Calculated properties

According to r2SCAN+rVV10, the (010) surface of Sc3InS (space group Pnma) has a surface energy γ of 1.48 J/m2.
According to r²SCAN, a (10-12)-oriented surface of GdZnIn (space group P6_3/mmc, hexagonal) has a surface energy γ of 1.00 J/m2.
At the r²SCAN level, the (001) surface of Ta2Pd3 (space group I4/mmm) shows a surface energy γ of 1.25 J/m2.
According to r²SCAN, a (001)-oriented surface of TbCoC (space group P4_2/mmc, tetragonal) has a surface energy γ of 1.93 J/m2.
According to r²SCAN, the (01-15) surface of Al2CO (space group R-3m) has a surface energy γ of 1.75 J/m2.
At the r²SCAN level, a (11-20)-oriented surface of Hg5Te4S (space group R3m, rhombohedral) shows a surface energy γ of 0.12 J/m2.
At the r2SCAN+U level, a (11-1)-oriented surface of Ni15RhSi8O32 (space group P-1, triclinic) shows a surface energy γ of 1.92 J/m2.
At the r²SCAN level, a (105)-oriented surface of La3Bi2Te (space group Immm, orthorhombic) shows a surface energy γ of 0.62 J/m2.